At the r2SCAN+U level, zinc chromite (Fd-3m, #227) shows a D_calc of 5.36 g cm⁻³ and an energy relative to competing phases of -76 meV per atom. Experiment gives it a density of 5.41 g/cm³ (spinel, X-ray density).
At the r2SCAN+U level, Cs2Sr2Co2O7 (P-31m) shows a D_calc of 4.94 g cm⁻³ and an energy relative to competing phases of 65 meV per atom.
According to DFT (r2SCAN), LiCeBi2 (P4/nmm, #129) has a D_calc of 8.42 g cm⁻³, an energy relative to competing phases of -17 meV per atom, an atomisation energy per atom of 3.35 eV per atom and an electronic density of states at the Fermi level N(EF) of 0.48 per eV per atom.
According to DFT (r2SCAN), CaMn2N2 (Immm, #71) has a D_calc of 4.46 g cm⁻³ and an atomisation energy per atom of 4.42 eV per atom.
At the DFT (r2SCAN) level, Li2Tl (Cmcm, #63) shows a D_calc of 6.38 g cm⁻³, an energy relative to competing phases of -8 meV per atom, an atomisation energy per atom of 2.02 eV per atom and an electronic density of states at the Fermi level N(EF) of 0.27 per eV per atom.
At the DFT (r2SCAN) level, LaPt2Cu3 (P6/mmm, #191) shows a D_calc of 11.84 g cm⁻³, an atomisation energy per atom of 5.06 eV per atom and an electronic density of states at the Fermi level N(EF) of 0.256 per eV per atom.
According to DFT (r2SCAN), NaCaN (F-43m, #216) has a D_calc of 2.63 g cm⁻³, an energy relative to competing phases of 118 meV per atom and an atomisation energy per atom of 3.10 eV per atom.
At the r2SCAN+D4 level, (Cl2O)(Cl2)2·H2O (P2_1, #4) shows a D_calc of 2.01 g cm⁻³ and an energy relative to competing phases of 108 meV per atom.
According to DFT-PBE, TaPtSn (F-43m, #216) has a D_calc of 13.16 g cm⁻³, an energy relative to competing phases of 260 meV per atom, an atomisation energy per atom of 5.82 eV per atom and an electronic density of states at the Fermi level N(EF) of 1.38 per eV per atom.
According to r2SCAN+U+rVV10, CsVF4 (P4/mmm, #123) has a D_calc of 4.32 g cm⁻³ and an energy relative to competing phases of 14 meV per atom.
At the DFT (r2SCAN) level, LiCuS (Fddd, #70) shows a D_calc of 3.40 g cm⁻³, an energy relative to competing phases of 24 meV per atom and an atomisation energy per atom of 3.65 eV per atom.
According to DFT-PBE, CaPt(CN)2 (Cmcm, #63) has a D_calc of 4.49 g cm⁻³, an energy relative to competing phases of 226 meV per atom and an atomisation energy per atom of 5.98 eV per atom.
At the DFT (r2SCAN) level, KHg2Tl (P6_3/mmc, #194) shows a D_calc of 8.62 g cm⁻³, an energy relative to competing phases of 29 meV per atom, an atomisation energy per atom of 1.16 eV per atom and an electronic density of states at the Fermi level N(EF) of 0.40 per eV per atom.
According to DFT-PBE, TaBeBC (P-3m1, #164) has a D_calc of 10.02 g cm⁻³, an energy relative to competing phases of 9 meV per atom, an atomisation energy per atom of 7.00 eV per atom and an electronic density of states at the Fermi level N(EF) of 0.16 per eV per atom.
At the DFT (r2SCAN) level, YbBe2P2 (P-3m1, #164) (spin polarisation off) shows a D_calc of 5.43 g cm⁻³, an atomisation energy per atom of 4.17 eV per atom and an electronic density of states at the Fermi level N(EF) of 0.29 per eV per atom.
At the DFT (r2SCAN) level, KMnFeTe3 (Cmcm) shows a D_calc of 4.88 g cm⁻³, an energy relative to competing phases of 51 meV per atom, an atomisation energy per atom of 3.17 eV per atom and an electronic density of states at the Fermi level N(EF) of 0.30 per eV per atom.
According to DFT (r2SCAN), NaMgFe2O4 (R-3m, #166) has a D_calc of 4.60 g cm⁻³, an energy relative to competing phases of 60 meV per atom, an atomisation energy per atom of 4.88 eV per atom and an electronic density of states at the Fermi level N(EF) of 0.18 per eV per atom.
At the r2SCAN+rVV10 level, NaCuZrTe3 (Pnma, #62) shows a D_calc of 5.76 g cm⁻³, an energy relative to competing phases of -8 meV per atom and an atomisation energy per atom of 4.00 eV per atom.
According to DFT-PBE, ScCrC2 (Pmmn, #59) has a D_calc of 4.89 g cm⁻³, an energy relative to competing phases of 35 meV per atom, an atomisation energy per atom of 6.31 eV per atom and an electronic density of states at the Fermi level N(EF) of 0.31 per eV per atom.
At the DFT (r2SCAN) level, LuCoSi (P-62m, #189) shows a D_calc of 8.94 g cm⁻³, an energy relative to competing phases of 87 meV per atom, an atomisation energy per atom of 5.20 eV per atom and an electronic density of states at the Fermi level N(EF) of 0.25 per eV per atom.
At the DFT-PBE level, Pd8PtSe (Cmmm, #65) shows a D_calc of 11.66 g cm⁻³, an energy relative to competing phases of 18 meV per atom, an atomisation energy per atom of 3.85 eV per atom and an electronic density of states at the Fermi level N(EF) of 1.30 per eV per atom.
At the DFT (r2SCAN) level, LiMnVF6 (P42nm) shows a D_calc of 3.62 g cm⁻³, an energy relative to competing phases of -4 meV per atom and an atomisation energy per atom of 4.78 eV per atom. As measured, LiMnVF6 (trigonal, LiMnGaF6 type, P321) has a density of 3.705 g/cm³ (X-ray density).
At the DFT (r2SCAN) level, HfZr2Si6 (Cmcm) shows a D_calc of 5.90 g cm⁻³, an energy relative to competing phases of 2 meV per atom, an atomisation energy per atom of 5.71 eV per atom and an electronic density of states at the Fermi level N(EF) of 0.22 per eV per atom.
At the r2SCAN+U level, Mn2FeCr3O8 (R-3m, #166) shows a D_calc of 4.92 g cm⁻³ and an energy relative to competing phases of 3 meV per atom.
According to rev-vdW-DF2, RbTl4Br5 (Immm, #71) has a D_calc of 5.78 g cm⁻³ and an energy relative to competing phases of 3 meV per atom.
According to r2SCAN+U, Rb3MnF7 (P4/mbm, #127) has a D_calc of 3.93 g cm⁻³ and an energy relative to competing phases of -1 meV per atom.
At the DFT (r2SCAN) level, ZnNi3Fe2O8 (Cm, #8) shows a D_calc of 5.69 g cm⁻³, an atomisation energy per atom of 4.79 eV per atom and an electronic density of states at the Fermi level N(EF) of 0.172 per eV per atom.
At the r2SCAN+rVV10 level, CuSc2InS4 (Cmcm, #63) shows a D_calc of 4.15 g cm⁻³, an energy relative to competing phases of 72 meV per atom and an atomisation energy per atom of 4.93 eV per atom.
At the DFT (r2SCAN) level, LiAlSiO4 (I-4, #82) shows a D_calc of 2.60 g cm⁻³. Experiment gives LiAlSiO4 (low eucryptite, trigonal) a density of 2.67 g/cm³ (293 K).
At the DFT (r2SCAN) level, MnAg11O2 (P2/m, #10) shows a D_calc of 9.52 g cm⁻³, an energy relative to competing phases of 22 meV per atom, an atomisation energy per atom of 3.30 eV per atom and an electronic density of states at the Fermi level N(EF) of 0.22 per eV per atom.
According to DFT (r2SCAN), Gd3CoAl3Ge2 (P-62m, #189) has a D_calc of 7.12 g cm⁻³, an energy relative to competing phases of -3 meV per atom, an atomisation energy per atom of 4.65 eV per atom and an electronic density of states at the Fermi level N(EF) of 0.23 per eV per atom.
At the DFT (r2SCAN) level, LiMo3Se3Br (P-1, #2) (spin polarisation off) shows a D_calc of 6.18 g cm⁻³ and an atomisation energy per atom of 4.22 eV per atom.